DFT results

| Formula | Space group | System | Theory | Remark | Result |
|---|---|---|---|---|---|
| gaseous AlMe(NCO) | - | name: (isocyanato)(methyl)aluminium | binary-encounter-Bethe (BEB) theory on Hartree-Fock orbitals with an ωB97M-V threshold | not checked against measurements | peak value of the total electron ionisation cross-section Q_ion 10.0 Å²; incident electron energy at maximum ionization cross section 75 eV |
| As2Se3 | C2/m | Mo on As's site, on the 4i site with 6 Se neighbours at a mean 2.68 Å, in the growth that favours it most, with chemical potentials relative to the elements of -1.85 eV for Mo and 0 eV for As | r²SCAN+rVV10 with HSE06 band edges | not checked against measurements | E_form at the VBM (q = +1) 0.66 eV; E_form at the VBM (q = 0) 1.05 eV; E_form at the VBM (q = -1) 2.18 eV; E_form at the VBM (q = -2) 3.24 eV; E_form at the VBM (q = -4) 5.04 eV; formation energy (E_F = E_g/2) 1.05 eV |
| paired Sc_Al substituents at the 180° DW on (21-30) in wz-AlN | - | IDB* structure, kink-kink separation 2.5 cells, kink-mediated wall motion using the existing kinks, charge q = 0, defect at (0.333, 0.667, 0) + (-0.667, -0.333, 0) in nonpolar-parent fractional coordinates, areal density 1/(82 Å²) on the wall | LDA on r²SCAN+rVV10 geometries | not checked against measurements | energy of attraction between the defect and the domain wall (negative if they repel) 0.070 eV; abs(E_domain 1 − E_domain 2) of the defect 0.000 eV |
| non-crystalline HfO₂ with 6.7 surface OH groups per square nanometer | - | dichlorobis(cyclopentadienyl)hafnium adsorbed on a full inhibitor layer of bis(dimethylamino)dimethylsilane (bound by SiMe2(NMe2)2 + H* → SiC4H12N* + C2H7N; 1.7 per nm²), in-plane cell area 1.19 nm² | ωB97M-V//r²SCAN+rVV10 | not checked against measurements; one patch of a glass that a learned potential made | molecular ΔE_ads (negative for binding) -0.79 eV |